orthorhombic HfO2 (Pca2_1, No. 29), H-H pair (H(i)–H(i)), in its lowest form at each charge by HSE06 (remark: the pair may not be bound; not checked against measurements) -> E_f(strained) − E_f(unstrained) for q = +2 at EF = E_VBM, hydrostatic ΔV/V0 = -1.5% 79 meV, E_f(strained) − E_f(unstrained) for q = +2 at EF = E_VBM, hydrostatic ΔV/V0 = +1.5% -88 meV, formation energy at -2% (001) biaxial strain relative to the unstrained crystal, charge state +2, Fermi level at the valence band maximum 179 meV, formation energy at +2% (001) biaxial strain relative to the unstrained crystal, charge state +2, Fermi level at the valence band maximum -146 meV, formation energy change ΔE_form at the VBM for defect charge +2 (uniaxial stress ∥ [100], -1% strain) 72 meV, formation energy change ΔE_form at the VBM for defect charge +2 (uniaxial stress ∥ [100], +1% strain) -68 meV
β-Ga2O3, Ni atom occupying a Ga lattice site (Ni(Ga)), in its lowest form at each charge by HSE06 (remark: not checked against measurements) -> E_f(strained) − E_f(unstrained) for q = +1 at EF = E_VBM, hydrostatic ΔV/V0 = -1.5% -91 meV, E_f(strained) − E_f(unstrained) for q = +1 at EF = E_VBM, hydrostatic ΔV/V0 = +1.5% 87 meV, formation energy at -2% (001) biaxial strain relative to the unstrained crystal, charge state +1, Fermi level at the valence band maximum -202 meV, formation energy at +2% (001) biaxial strain relative to the unstrained crystal, charge state +1, Fermi level at the valence band maximum 275 meV, formation energy change ΔE_form at the VBM for defect charge +1 (uniaxial stress ∥ [100], -1% strain) -33 meV, formation energy change ΔE_form at the VBM for defect charge +1 (uniaxial stress ∥ [100], +1% strain) 35 meV
sinoite (Si2N2O), Mn atom occupying a Si lattice site (Mn(Si)), in its lowest form at each charge by HSE06 (remark: the supercell may bias an open shell's anisotropy; not checked against measurements) -> ΔE^f (q = 0, hydrostatic, ΔV/V0 = -1.5%) 49 meV, ΔE^f (q = 0, hydrostatic, ΔV/V0 = +1.5%) -58 meV, ΔE_form (-2% biaxial strain, (001) plane, q = 0) 94 meV, ΔE_form (+2% biaxial strain, (001) plane, q = 0) -270 meV, ΔEf (q = 0) at -1% strain under uniaxial stress along [100] 49 meV, ΔEf (q = 0) at +1% strain under uniaxial stress along [100] -66 meV
hexagonal La2O3, vacancy-vacancy pair (V(La)–V(O)), in its lowest form at each charge by HSE06 (remark: not checked against measurements) -> E_f(strained) − E_f(unstrained) for q = -1 at EF = E_VBM, hydrostatic ΔV/V0 = -1.5% 86 meV, E_f(strained) − E_f(unstrained) for q = -1 at EF = E_VBM, hydrostatic ΔV/V0 = +1.5% -119 meV, formation energy at -2% (001) biaxial strain relative to the unstrained crystal, charge state -1, Fermi level at the valence band maximum -24 meV, formation energy at +2% (001) biaxial strain relative to the unstrained crystal, charge state -1, Fermi level at the valence band maximum -317 meV, ΔE_form (-1% strain, uniaxial stress ∥ [100], q = -1, EF at VBM, most stable orientation) -41 meV, ΔE_form (+1% strain, uniaxial stress ∥ [100], q = -1, EF at VBM, most stable orientation) -40 meV
3C-SiC (F-43m, No. 216), Mo atom occupying a Si lattice site (Mo(Si)), in its lowest form at each charge by HSE06 (remark: not checked against measurements) -> E_f(strained) − E_f(unstrained) for q = +2 at EF = E_VBM, hydrostatic ΔV/V0 = -1.5% 109 meV, E_f(strained) − E_f(unstrained) for q = +2 at EF = E_VBM, hydrostatic ΔV/V0 = +1.5% -104 meV, ΔEf at -2% biaxial strain in the (001) plane, lowest-energy defect orientation, q = +2, EF = E_VBM 337 meV, ΔEf at +2% biaxial strain in the (001) plane, lowest-energy defect orientation, q = +2, EF = E_VBM 95 meV, ΔE_form (-1% strain, uniaxial stress ∥ [110], q = +2, EF at VBM, most stable orientation) 184 meV, ΔE_form (+1% strain, uniaxial stress ∥ [110], q = +2, EF at VBM, most stable orientation) 26 meV
NiSi2 (Fm-3m), P on Ni's site by PBEsol (remark: not checked against measurements) -> change in defect formation energy at -1.5% volumetric strain under hydrostatic deformation 128 meV, change in defect formation energy at +1.5% volumetric strain under hydrostatic deformation -127 meV, formation energy relative to the unstrained crystal at -2% biaxial strain in the (001) plane 259 meV, formation energy relative to the unstrained crystal at +2% biaxial strain in the (001) plane 34 meV, ΔEf at -1% strain under uniaxial stress along [100] 30 meV, ΔEf at +1% strain under uniaxial stress along [100] 2 meV
Mo (Im-3m), S on Mo's site by PBEsol (remark: a doubtful electronic state; this method missed its lab check) -> change in defect formation energy at -1.5% volumetric strain under hydrostatic deformation -105 meV, change in defect formation energy at +1.5% volumetric strain under hydrostatic deformation 84 meV, change in defect formation energy at -2% biaxial strain in the (110) plane, most favorable orientation -209 meV, change in defect formation energy at +2% biaxial strain in the (110) plane, most favorable orientation 31 meV, strain-induced shift in formation energy for the lowest-energy defect orientation, uniaxial stress along [100], -1% strain -42 meV, strain-induced shift in formation energy for the lowest-energy defect orientation, uniaxial stress along [100], +1% strain 21 meV
α-Ti (P63/mmc), Ta on Ti's site by PBEsol (remark: this method missed its lab check) -> change in defect formation energy at -1.5% volumetric strain under hydrostatic deformation 16 meV, change in defect formation energy at +1.5% volumetric strain under hydrostatic deformation -14 meV, formation energy relative to the unstrained crystal at -2% biaxial strain in the (001) plane -6 meV, formation energy relative to the unstrained crystal at +2% biaxial strain in the (001) plane 10 meV, ΔEf at -1% strain under uniaxial stress along [100] -6 meV, ΔEf at +1% strain under uniaxial stress along [100] -4 meV
diamond cubic Si (Fd-3m, No. 227), As-Zn pair (As(Si)–Zn(Si)), in its lowest form at each charge by HSE06 -> E_f(strained) − E_f(unstrained) for q = -1 at EF = E_VBM, hydrostatic ΔV/V0 = -1.5% 37 meV, E_f(strained) − E_f(unstrained) for q = -1 at EF = E_VBM, hydrostatic ΔV/V0 = +1.5% -40 meV, ΔEf at -2% biaxial strain in the (001) plane, lowest-energy defect orientation, q = -1, EF = E_VBM -43 meV, ΔEf at +2% biaxial strain in the (001) plane, lowest-energy defect orientation, q = -1, EF = E_VBM -244 meV, ΔE_form (-1% strain, uniaxial stress ∥ [110], q = -1, EF at VBM, most stable orientation) -62 meV, ΔE_form (+1% strain, uniaxial stress ∥ [110], q = -1, EF at VBM, most stable orientation) -57 meV
β-Si3N4 (P6_3/m, No. 176), O-O pair (O(N)–O(i)), in its lowest form at each charge by HSE06 (remark: not checked against measurements) -> E_f(strained) − E_f(unstrained) for q = -3 at EF = E_VBM, hydrostatic ΔV/V0 = -1.5% 120 meV, E_f(strained) − E_f(unstrained) for q = -3 at EF = E_VBM, hydrostatic ΔV/V0 = +1.5% -132 meV, formation energy at +2% (001) biaxial strain relative to the unstrained crystal, charge state -3, Fermi level at the valence band maximum -439 meV, ΔE_form (-1% strain, uniaxial stress ∥ [100], q = -3, EF at VBM, most stable orientation) -69 meV, ΔE_form (+1% strain, uniaxial stress ∥ [100], q = -3, EF at VBM, most stable orientation) -135 meV
α-MoSi2 (I4/mmm, No. 139), S atom occupying a Mo lattice site (S(Mo)) by PBEsol (remark: not checked against measurements) -> change in defect formation energy at -1.5% volumetric strain under hydrostatic deformation 130 meV, change in defect formation energy at +1.5% volumetric strain under hydrostatic deformation -135 meV, formation energy relative to the unstrained crystal at -2% biaxial strain in the (001) plane 191 meV, formation energy relative to the unstrained crystal at +2% biaxial strain in the (001) plane -253 meV, ΔEf at -1% strain under uniaxial stress along [100] 32 meV, ΔEf at +1% strain under uniaxial stress along [100] -50 meV
wurtzite GaN, Co atom occupying a Ga lattice site (Co(Ga)), in its lowest form at each charge by HSE06 (remark: not checked against measurements) -> E_f(strained) − E_f(unstrained) for q = +1 at EF = E_VBM, hydrostatic ΔV/V0 = -1.5% -4 meV, E_f(strained) − E_f(unstrained) for q = +1 at EF = E_VBM, hydrostatic ΔV/V0 = +1.5% 3 meV, formation energy at -2% (001) biaxial strain relative to the unstrained crystal, charge state +1, Fermi level at the valence band maximum 46 meV, formation energy at +2% (001) biaxial strain relative to the unstrained crystal, charge state +1, Fermi level at the valence band maximum 70 meV, ΔE_form (-1% strain, uniaxial stress ∥ [100], q = +1, EF at VBM, most stable orientation) 46 meV, ΔE_form (+1% strain, uniaxial stress ∥ [100], q = +1, EF at VBM, most stable orientation) 25 meV
fcc Rh, substitutional Hf dopant (Hf(Rh)) by PBEsol (remark: this method missed its lab check) -> change in defect formation energy at -1.5% volumetric strain under hydrostatic deformation 155 meV, change in defect formation energy at +1.5% volumetric strain under hydrostatic deformation -150 meV, formation energy relative to the unstrained crystal at -2% biaxial strain in the (111) plane 309 meV, formation energy relative to the unstrained crystal at +2% biaxial strain in the (111) plane -289 meV, ΔEf at -1% strain under uniaxial stress along [100] 38 meV, ΔEf at +1% strain under uniaxial stress along [100] -41 meV
rock salt ZrN (Fm-3m, No. 225), B atom occupying a N lattice site (B(N)) by PBEsol (remark: not checked against measurements) -> change in defect formation energy at -1.5% volumetric strain under hydrostatic deformation 116 meV, change in defect formation energy at +1.5% volumetric strain under hydrostatic deformation -114 meV, formation energy relative to the unstrained crystal at -2% biaxial strain in the (001) plane 255 meV, formation energy relative to the unstrained crystal at +2% biaxial strain in the (001) plane -245 meV, ΔEf at -1% strain under uniaxial stress along [100] 51 meV, ΔEf at +1% strain under uniaxial stress along [100] -52 meV
zinc blende SiGe (F-43m, No. 216), F-O pair (F(i)–O(i)), an ordered alloy, in its lowest form at each charge by HSE06 (remark: not checked against measurements) -> E_f(strained) − E_f(unstrained) for q = -1 at EF = E_VBM, hydrostatic ΔV/V0 = -1.5% 124 meV, E_f(strained) − E_f(unstrained) for q = -1 at EF = E_VBM, hydrostatic ΔV/V0 = +1.5% -122 meV, ΔEf at -2% biaxial strain in the (001) plane, lowest-energy defect orientation, q = -1, EF = E_VBM 106 meV, ΔEf at +2% biaxial strain in the (001) plane, lowest-energy defect orientation, q = -1, EF = E_VBM -398 meV, ΔE_form (-1% strain, uniaxial stress ∥ [110], q = -1, EF at VBM, most stable orientation) -75 meV, ΔE_form (+1% strain, uniaxial stress ∥ [110], q = -1, EF at VBM, most stable orientation) -144 meV
InGaZnO4 (P2/m), Mn on Ga's site, with its cations ordered, in its lowest form at each charge by HSE06 (remark: the supercell may bias an open shell's anisotropy; not checked against measurements) -> E_f(strained) − E_f(unstrained) for q = -1 at EF = E_VBM, hydrostatic ΔV/V0 = -1.5% 80 meV, E_f(strained) − E_f(unstrained) for q = -1 at EF = E_VBM, hydrostatic ΔV/V0 = +1.5% -82 meV, formation energy at -2% (001) biaxial strain relative to the unstrained crystal, charge state -1, Fermi level at the valence band maximum 248 meV, formation energy change ΔE_form at the VBM for defect charge -1 (uniaxial stress ∥ [100], -1% strain) 14 meV, formation energy change ΔE_form at the VBM for defect charge -1 (uniaxial stress ∥ [100], +1% strain) -15 meV
wurtzite AlN (P6_3mc, No. 186), Ir atom occupying an Al lattice site (Ir(Al)), in its lowest form at each charge by HSE06 (remark: not checked against measurements) -> ΔE^f (q = 0, hydrostatic, ΔV/V0 = -1.5%) 106 meV, ΔE^f (q = 0, hydrostatic, ΔV/V0 = +1.5%) -104 meV, ΔE_form (-2% biaxial strain, (001) plane, q = 0) 423 meV, ΔE_form (+2% biaxial strain, (001) plane, q = 0) -447 meV, formation energy at -1% strain under [100] uniaxial stress relative to the unstrained crystal, charge state 0, energetically most favourable orientation 75 meV, formation energy at +1% strain under [100] uniaxial stress relative to the unstrained crystal, charge state 0, energetically most favourable orientation -83 meV
α-quartz SiO2, Y atom occupying a Si lattice site (Y(Si)), in its lowest form at each charge by HSE06 (remark: the supercell may bias an open shell's anisotropy; not checked against measurements) -> ΔE^f (q = 0, hydrostatic, ΔV/V0 = -1.5%) 65 meV, ΔE^f (q = 0, hydrostatic, ΔV/V0 = +1.5%) -60 meV, ΔE_form (-2% biaxial strain, (001) plane, q = 0) 203 meV, ΔE_form (+2% biaxial strain, (001) plane, q = 0) -174 meV, formation energy at -1% strain under [100] uniaxial stress relative to the unstrained crystal, charge state 0, energetically most favourable orientation -34 meV, formation energy at +1% strain under [100] uniaxial stress relative to the unstrained crystal, charge state 0, energetically most favourable orientation -112 meV
sapphire (Al2O3), O interstitial (O(i)), in its lowest form at each charge by HSE06 (remark: the supercell may bias an open shell's anisotropy; not checked against measurements) -> E_f(strained) − E_f(unstrained) for q = +1 at EF = E_VBM, hydrostatic ΔV/V0 = -1.5% 244 meV, E_f(strained) − E_f(unstrained) for q = +1 at EF = E_VBM, hydrostatic ΔV/V0 = +1.5% -239 meV, formation energy at -2% (001) biaxial strain relative to the unstrained crystal, charge state +1, Fermi level at the valence band maximum 585 meV, formation energy at +2% (001) biaxial strain relative to the unstrained crystal, charge state +1, Fermi level at the valence band maximum -349 meV, ΔE_form (-1% strain, uniaxial stress ∥ [100], q = +1, EF at VBM, most stable orientation) 76 meV, ΔE_form (+1% strain, uniaxial stress ∥ [100], q = +1, EF at VBM, most stable orientation) -110 meV
MgO (Fm-3m), N on O's site next to a vacancy of O, in its lowest form at each charge by HSE06 (remark: not checked against measurements) -> E_f(strained) − E_f(unstrained) for q = +1 at EF = E_VBM, hydrostatic ΔV/V0 = -1.5% 112 meV, E_f(strained) − E_f(unstrained) for q = +1 at EF = E_VBM, hydrostatic ΔV/V0 = +1.5% -114 meV, ΔEf at -2% biaxial strain in the (001) plane, lowest-energy defect orientation, q = +1, EF = E_VBM 205 meV, ΔEf at +2% biaxial strain in the (001) plane, lowest-energy defect orientation, q = +1, EF = E_VBM -206 meV, ΔE_form (-1% strain, uniaxial stress ∥ [110], q = +1, EF at VBM, most stable orientation) 51 meV, ΔE_form (+1% strain, uniaxial stress ∥ [110], q = +1, EF at VBM, most stable orientation) -11 meV
α-quartz GeO2, N atom occupying an O lattice site (N(O)), in its lowest form at each charge by HSE06 (remark: not checked against measurements) -> E_f(strained) − E_f(unstrained) for q = -1 at EF = E_VBM, hydrostatic ΔV/V0 = -1.5% 7 meV, E_f(strained) − E_f(unstrained) for q = -1 at EF = E_VBM, hydrostatic ΔV/V0 = +1.5% -8 meV, formation energy at -2% (001) biaxial strain relative to the unstrained crystal, charge state -1, Fermi level at the valence band maximum 5 meV, formation energy at +2% (001) biaxial strain relative to the unstrained crystal, charge state -1, Fermi level at the valence band maximum -34 meV, ΔE_form (-1% strain, uniaxial stress ∥ [100], q = -1, EF at VBM, most stable orientation) -3 meV, ΔE_form (+1% strain, uniaxial stress ∥ [100], q = -1, EF at VBM, most stable orientation) -10 meV
cubic Co (Fm-3m, No. 225), substitutional Si dopant (Si(Co)) by RPBE (remark: this method missed its lab check) -> change in defect formation energy at -1.5% volumetric strain under hydrostatic deformation -16 meV, change in defect formation energy at +1.5% volumetric strain under hydrostatic deformation 16 meV, formation energy relative to the unstrained crystal at -2% biaxial strain in the (111) plane -36 meV, formation energy relative to the unstrained crystal at +2% biaxial strain in the (111) plane 28 meV, ΔEf at -1% strain under uniaxial stress along [100] -4 meV, ΔEf at +1% strain under uniaxial stress along [100] 2 meV
α-W, substitutional Nb dopant (Nb(W)) by PBEsol (remark: this method missed its lab check) -> change in defect formation energy at -1.5% volumetric strain under hydrostatic deformation 44 meV, change in defect formation energy at +1.5% volumetric strain under hydrostatic deformation -45 meV, formation energy relative to the unstrained crystal at -2% biaxial strain in the (110) plane 65 meV, formation energy relative to the unstrained crystal at +2% biaxial strain in the (110) plane -75 meV, ΔEf at -1% strain under uniaxial stress along [100] 14 meV, ΔEf at +1% strain under uniaxial stress along [100] -12 meV
cubic diamond (C), As-vacancy pair (As(C)–V(C)), in its lowest form at each charge by HSE06 -> ΔE^f (q = 0, hydrostatic, ΔV/V0 = -1.5%) 220 meV, ΔE^f (q = 0, hydrostatic, ΔV/V0 = +1.5%) -220 meV, change in defect formation energy at -2% biaxial strain in the (001) plane, most favorable orientation, charge state 0 397 meV, change in defect formation energy at +2% biaxial strain in the (001) plane, most favorable orientation, charge state 0 -611 meV, formation energy at -1% strain under [110] uniaxial stress relative to the unstrained crystal, charge state 0, energetically most favourable orientation -45 meV, formation energy at +1% strain under [110] uniaxial stress relative to the unstrained crystal, charge state 0, energetically most favourable orientation -318 meV